According to PBE0-D3(BJ)//ωB97X-D3(BJ), the gas-phase dissociative electron attachment e⁻ + SiCpCl3 → SiCpCl2⁻ + Cl (remark: not checked against measurements) has a thermodynamic energy threshold E<sub>thr</sub> at 0 K of 2.12 eV.
According to BEEF-vdW on rescaled rev-vdW-DF2 geometries, substitutional Mn at a lattice site 0.7 Å below the stepped Mo(321) surface (remark: the same calculation in rev-vdW-DF2 missed its lab check on pure metals; reference state: its moment differs between functionals, so its structure may too) has an impurity segregation energy, E(this site) − E(same site type 4.0 Å deep) of -0.46 eV.
According to DFT (r2SCAN), an H interstitial defect near the Al<sub>2</sub>O<sub>3</sub>–GaN(0001) interface (a-Al<sub>2</sub>O<sub>3</sub>/GaN(000-1) (N face) interface 2, 4.6 Å into the a-Al<sub>2</sub>O<sub>3</sub>, 1 O bonded at q = +1, 1 Al bonded at q = -1) (remark: one site in one model; a metastable level in HSE06; the same calculation in HSE06 missed its lab check) has a thermodynamic charge-state transition energy (0/-1) from the valence band top of GaN of 0.61 eV.
According to RPBE on r²SCAN+rVV10 geometries, individual Ru atom on a free-standing 1H-MoSe<sub>2</sub> monolayer in which O occupies one Se site of the upper Se plane (remark: the same calculation in r2SCAN+rVV10 missed its lab check) has a binding energy at the most stable site, relative to the free atom (positive = bound) of 2.10 eV, a transition-state energy relative to the isolated atom, for passage through the sheet of -0.71 eV, an energy at the most stable site relative to an adatom on the pristine sheet of -0.20 eV and a transition-state energy for passing through the sheet, relative to an adatom on the pristine sheet of 1.19 eV.
At the transition-state theory on r²SCAN+rVV10 level, one Ar atom in amorphous SiOₓ with x = 1.75 (modelled as Si40O70) (at one cell's bottleneck, in a ring of 7 Si and 7 O atoms, centred 1.89 Å from the nearest atom of the undisturbed glass, closest contact Ar to O 2.57 Å) (remark: not checked against measurements; the glass is a bond-switching model; uncertain by an order of magnitude or more; a real film may be far more permeable) shows a log10 P at 200 °C for that cell (dilute-gas permeability P in mol/(m·s·Pa)) of -30.3, a log10 P at 400 °C for that cell (dilute-gas permeability P in mol/(m·s·Pa)) of -25.4 and a log10 P at 900 °C for that cell (dilute-gas permeability P in mol/(m·s·Pa)) of -20.4.
At the PBE0-D3(BJ)//ωB97X-D3(BJ) level, the gas-phase ion-pair formation e⁻ + MoCl4(OtBu) → MoCl4⁻ + OtBu⁺ (rearranged) + e⁻ (remark: not checked against measurements) shows a thermodynamic energy threshold E<sub>thr</sub> at 0 K of 5.61 eV.
According to r²SCAN+rVV10, one NO molecule in amorphous silicon oxycarbide with 9% C and no H (modelled as Si42C10O64) (at one cell's lowest site, centred 3.04 Å from the nearest atom of the undisturbed glass, closest contact N to O 2.99 Å, at rest) (remark: the glass is a bond-switching model; the search can miss sites where the gas takes an electron or reacts) has a rigid-host harmonic ω<sub>max</sub> of the guest of 1990 cm⁻¹, a 2nd highest harmonic frequency from the guest-only partial Hessian of 160 cm⁻¹, a harmonic wavenumber ν̃ of the 3rd highest guest mode in a rigid glass matrix of 130 cm⁻¹, a harmonic wavenumber ν̃ of the 4th highest guest mode in a rigid glass matrix of 100 cm⁻¹, a harmonic wavenumber ν̃ of the 5th highest guest mode in a rigid glass matrix of 60 cm⁻¹ and a harmonic wavenumber ν̃ of the 6th highest guest mode in a rigid glass matrix of 50 cm⁻¹.
At the TASK on r²SCAN+rVV10 geometries level, a shorted capacitor of tetragonal (P4mm) PbTiO3 (001) between Pd(001) electrodes (16 cation planes thick, ending in TiO2 below and PbO above, fcc Pd strained to fit the film, abrupt single-domain model, polarized toward the top interface) (remark: not checked against measurements) shows an out-of-plane internal field E<sub>int</sub> in the film (positive if parallel to the polarization) of -2.0 MV/cm.
At the TASK on r²SCAN geometries level, InAs (F-43m) with Si on 3.12% of the As sites (5.6×10²⁰ cm⁻³) (periodic array of neutral dopants, at the undoped r2SCAN+rVV10 lattice, no spin-orbit coupling) (remark: the same calculation in HSE06 missed its lab check) shows a shift of the absorption edge to higher energy of 0.361 eV, a hole optical effective mass of 0.457 mₑ and a bare free-carrier plasmon energy of 1.29 eV.
According to r²SCAN+rVV10, a surface Si atom (bonded to F and 2 Si, and to Cl of the adsorbate; 1.5 Å below the adsorbate-free surface's top heavy atom; one of 2 alike) beside reacted Cl2 (split into 2 × Cl (on Si)) on (2×1)-reconstructed Si(100) surface with each dimer atom capped by one F (adsorption density 0.85 nm⁻²) (remark: other products may be lower) has a d_Si-F of 1.61 Å, an interatomic distance between bonded Si atoms of 2.33 Å and a Si–Cl bond length to the adsorbate of 2.04 Å.
At the transition-state theory on r²SCAN+rVV10 level, the reaction Si-CH3 + H2 → Si-H + CH4 of one molecule with one Si-CH3 bond in hydrogenated amorphous silicon carbonitride (SiCN:H) with 39% H (modelled as Si36N22C28H54) (at one 1.86 Å bond picked for a low transition state, with the attacked Si bonded to 3 N and 1 C, and the leaving C to 3 H and 1 Si at angles of 109°, 112° and 113° to the bond) (remark: not checked against measurements; the glass is a bond-switching model; other bonds change too; no tunnelling or back reaction) shows a base-10 logarithm of the ZPE-inclusive rate prefactor in s⁻¹ at 25 °C of 8.4, a log10 of the reaction rate constant k in s⁻¹ at 400 °C, starting from the molecular precursor state beside the bond of -11.3, a log10 of the reaction rate per bond in s⁻¹ at 400 °C, in equilibrium with the gas at 1 bar of -13.0, a base-10 logarithm of the ZPE-inclusive rate prefactor in s⁻¹ at 400 °C of 8.6, a log10 of the reaction rate constant k in s⁻¹ at 900 °C, starting from the molecular precursor state beside the bond of -3.0 and a log10 of the reaction rate per bond in s⁻¹ at 900 °C, in equilibrium with the gas at 1 bar of -4.6.
At the rev-vdW-DF2 on r²SCAN+rVV10 geometries level, one Ar atom in amorphous SiBCN with 8% H (modelled as Si28B24N54C8H10) (at one cell's lowest site, centred 3.13 Å from the nearest atom of the undisturbed glass, closest contact Ar to H 3.15 Å) (remark: not checked against measurements; the glass is a bond-switching model; bonds of the glass change; counted from a lower form of the glass) shows a solution energy (relative to the free gas, negative if bound) of -0.25 eV.
At the r²SCAN-D4//ωB97X-D3(BJ) level, the gas-phase oxidative addition Ir(MeCp) + H2O → IrH(MeCp)(OH) (remark: the same calculation in ωB97M-V missed its lab check on activation energies; strong spin-orbit coupling is left out) shows a ΔH‡ (298 K, triplet path, vs. separated reactants) of -59.4 kJ mol⁻¹.
At the transition-state theory on optB88-vdW//r²SCAN+rVV10 (no better than guessing on published processes) level, the initial uptake of dicarbonyl(cyclopentadienyl)(ethyl)ruthenium with no inhibitor on bare Ru(0001) versus amorphous SiO2 with 4.1 OH per nm² (precursor at 10 Pa) (remark: r2SCAN+rVV10 missed its lab check on sticking probabilities; first steps on ideal surfaces, not a film's selectivity; one patch of a glass that a learned potential made; the slab has a lower form; this approach missed its lab check on selectivity; uptake on Ru(0001) may be too high; uptake on SiO2 is rough) shows a log10 of the relative uptake rate on Ru(0001) versus SiO<sub>2</sub> at 150 °C of 3.1, a log10 of the relative uptake rate on Ru(0001) versus SiO<sub>2</sub> at 250 °C of 3.5 and a log10 of the relative uptake rate on Ru(0001) versus SiO<sub>2</sub> at 350 °C of 3.8.
At the ωB97M-V/SMD//B3LYP-D4 with no outer waters level, the complexation reaction [SnCl<sub>2</sub>(H<sub>2</sub>O)<sub>2</sub>] + Cl⁻ → [SnCl<sub>3</sub>]⁻ + 2 H<sub>2</sub>O in water (remark: this method missed its lab check; the method's mean absolute error on like measurements is 8.1 log units) shows a log10 of the stability constant at 25 °C of 9.2 and a standard Gibbs energy of reaction (Δ<sub>r</sub>G°) at 25 °C of -52.3 kJ mol⁻¹.
At the RPBE//rev-vdW-DF2 level, an adlayer of Me-amd on Ru/Si-terminated CsCl-type RuSi(110) (1.7 nm² cell, Me-amd: N,N'-dimethylacetamidinate) (remark: not checked against measurements; a forced packing, past saturation) shows an adlayer energy of formation normalized per adsorbate, 4.1 adsorbates per nm², reference gases CH<sub>4</sub>, NH<sub>3</sub> and H<sub>2</sub> of 6.69 eV and an adlayer energy of formation normalized per adsorbate, 4.7 adsorbates per nm², reference gases CH<sub>4</sub>, NH<sub>3</sub> and H<sub>2</sub> of 7.68 eV.